DFT results

- Sm<sub>2</sub>TmIn<sub>3</sub>Se<sub>6</sub> (C2/m): r2SCAN+rVV10 shifted to the HSE06 gap refractive index at 589 nm for light polarized along a 3.30, refractive index n<sub>b</sub> at 589 nm 3.30, refractive index at 589 nm normal to the ab plane 3.69
- SrIn<sub>4</sub>S<sub>7</sub> (Pmmn): r2SCAN+rVV10 shifted to the HSE06 gap refractive index at 589 nm for light polarized along a 2.60, refractive index n<sub>b</sub> at 589 nm 2.63, c-axis refractive index at 589 nm 2.53
- Li<sub>3</sub>CoMnO<sub>5</sub> (C2/m): r2SCAN+U shifted to the HSE06 gap refractive index (589 nm, nearly ⊥ ab plane) 2.16, refractive index n<sub>b</sub> at 589 nm 2.36, refractive index at 589 nm in a direction 8° from the a axis 2.39
- MgTe<sub>3</sub>O<sub>8</sub> (C2/c): r2SCAN shifted to the HSE06 gap refractive index n<sub>b</sub> at 589 nm 2.14, refractive index at 589 nm at 17° to the c axis 2.22, refractive index at 589 nm in a direction 43° from the a axis 2.34
- manganotantalite (manganese tantalate): r2SCAN+U shifted to the HSE06 gap refractive index at 589 nm for light polarized along a 2.20, refractive index n<sub>b</sub> at 589 nm 2.15, c-axis refractive index at 589 nm 2.20
- HgInSeBr (P3m1): r2SCAN+rVV10 shifted to the HSE06 gap real part of the refractive index at 589 nm with the electric field perpendicular to c 2.68, c-axis refractive index at 589 nm 3.13
- CsTmCoS<sub>3</sub> (Cmcm): r2SCAN+rVV10 shifted to the HSE06 gap refractive index at 589 nm for light polarized along a 2.42, refractive index n<sub>b</sub> at 589 nm 2.13, c-axis refractive index at 589 nm 2.50
- LiAgIn<sub>2</sub>S<sub>4</sub> (I-4): r2SCAN shifted to the HSE06 gap real part of the refractive index at 589 nm with the electric field perpendicular to c 2.47, c-axis refractive index at 589 nm 2.46
- KNaSmTaO<sub>5</sub> (P4/nmm): r2SCAN shifted to the HSE06 gap real part of the refractive index at 589 nm with the electric field perpendicular to c 1.86, c-axis refractive index at 589 nm 1.85
- C<sub>10</sub>H<sub>6</sub>CoN<sub>6</sub>NaO<sub>8</sub> (P-1): r2SCAN+rVV10 shifted to the HSE06 gap n (λ = 589 nm, E at 41° to b) 1.75, refractive index at 589 nm in a direction 44° from the a axis 1.93, refractive index at 589 nm at 42° to the c axis 2.11
- BaPbBr2F2 (P4mm): r2SCAN shifted to the HSE06 gap real part of the refractive index at 589 nm with the electric field perpendicular to c 2.05, c-axis refractive index at 589 nm 1.98
- Ba<sub>3</sub>DyRhO<sub>6</sub> (R-3c): r2SCAN shifted to the HSE06 gap real part of the refractive index at 589 nm with the electric field perpendicular to c 2.12, c-axis refractive index at 589 nm 2.24
- Cd5OS4 (I-4m2): r2SCAN shifted to the HSE06 gap real part of the refractive index at 589 nm with the electric field perpendicular to c 2.50, c-axis refractive index at 589 nm 2.58
- C<sub>2</sub>H<sub>5</sub>CuO<sub>4</sub>P (P2<sub>1</sub>/c): r2SCAN+rVV10 shifted to the HSE06 gap refractive index at 589 nm normal to the ab plane 1.59, refractive index n<sub>b</sub> at 589 nm 1.66, refractive index at 589 nm for light polarized along a 1.70
- AgCuGa<sub>2</sub>O<sub>4</sub> (P-6m2): r2SCAN shifted to the HSE06 gap real part of the refractive index at 589 nm with the electric field perpendicular to c 2.30, c-axis refractive index at 589 nm 2.12
- Rb3Sc3NpS8 (R-3m): r2SCAN+rVV10 shifted to the HSE06 gap real part of the refractive index at 589 nm with the electric field perpendicular to c 2.27, c-axis refractive index at 589 nm 2.09
- Sr<sub>2</sub>BiAlTe<sub>5</sub> (Cmc2<sub>1</sub>): r2SCAN+rVV10 shifted to the HSE06 gap refractive index at 589 nm for light polarized along a 4.05, refractive index n<sub>b</sub> at 589 nm 3.75, c-axis refractive index at 589 nm 3.83
- CdAlBr<sub>4</sub> (P-1): r2SCAN+rVV10 shifted to the HSE06 gap refractive index at 589 nm in a direction 15° from the a axis 1.95, n (λ = 589 nm, E at 15° to b) 1.95, refractive index at 589 nm normal to the ab plane 2.11
- KSr<sub>3</sub>BiO<sub>6</sub> (R-3c): r2SCAN shifted to the HSE06 gap real part of the refractive index at 589 nm with the electric field perpendicular to c 1.99, c-axis refractive index at 589 nm 1.95
- C<sub>2</sub>H<sub>6</sub>KO<sub>10</sub>P<sub>2</sub>V<sub>2</sub> (P-1): r2SCAN+U+rVV10 shifted to the HSE06 gap n (λ = 589 nm, E at 49° to b) 1.70, refractive index at 589 nm at 17° to the c axis 1.72, refractive index at 589 nm in a direction 44° from the a axis 1.86
- MnPdS<sub>4</sub> (Imma): r2SCAN shifted to the HSE06 gap refractive index at 589 nm for light polarized along a 4.58, refractive index n<sub>b</sub> at 589 nm 4.55, c-axis refractive index at 589 nm 4.55
- C13H15ClMoO3 (P-1): r2SCAN+rVV10 shifted to the HSE06 gap refractive index at 589 nm in a direction 31° from the a axis 1.85, refractive index at 589 nm at 29° to the c axis 1.91, n (λ = 589 nm, E at 54° to b) 1.98
- ThMgAsN (R-3m): r2SCAN shifted to the HSE06 gap real part of the refractive index at 589 nm with the electric field perpendicular to c 3.01, c-axis refractive index at 589 nm 3.31
- V<sub>2</sub>P<sub>4</sub>S<sub>13</sub> (P-1): r2SCAN+rVV10 shifted to the HSE06 gap refractive index at 589 nm in a direction 52° from the a axis 2.24, n (λ = 589 nm, E at 42° to b) 2.48, refractive index at 589 nm at 36° to the c axis 2.58